Within DFT (PBEsol), Nb<sub>2</sub>TaGeO<sub>8</sub> (Pmm2) (under 4 GPa pressure) is found to have a cell parameter a of 3.468 Å, a b of 3.486 Å, a unit-cell edge length c of 10.13 Å, a calculated density of 7.694 g/cm3, a mean nearest-neighbour (NN) spacing of 2.050 Å and a shortest Nb–neighbor distance in the first coordination shell of 1.974 Å.
ordered Ba<sub>0.5</sub>Sr<sub>0.5</sub>ZrO<sub>3</sub> (Pmm2) (-1.2% uniaxial strain parallel to [001]) was studied in DFT-LDA (remark: doubtful: the cell's symmetry or starting geometry may have kept it from a lower structure), where its m<sub>e</sub>* equals 0.47 m_0.
CdZnW2O8 (P2) was studied in DFT (PBEsol), where its minimum optical phonon frequency ω<sub>min</sub> at the Γ point (imaginary modes negative) equals 72.40 1/cm.
Within DFT-LDA, B2 RuTi (Pm-3m) (remark: without LO-TO splitting) is found to have a highest-frequency Γ mode without LO–TO splitting of 233 1/cm.
Within DFT (PBE), ordered Sn<sub>0.5</sub>Si<sub>0.5</sub>O<sub>2</sub> (C2) (under 1.5 GPa pressure) is found to have a calculated bandgap of 2.88 eV.
Within DFT (PBE), Ru<sub>2</sub>Co<sub>3</sub>Ni<sub>3</sub> (P4mm) is found to have a magnetization M of 0.68 μ_B/atom.
BaSrCuO<sub>3</sub> (Imm2) was studied in r2SCAN+D4, where its calculated bandgap equals 0.00 eV.
PbZrO<sub>3</sub> (P4mm) ((100)-plane biaxial strain: +1.2%) was studied in SevenNet-0+D3(BJ) (machine-learned potential), where its strain energy per atom equals 2.885 meV/atom and its mean in-plane normal stress in the tension-positive convention equals 2.485 GPa.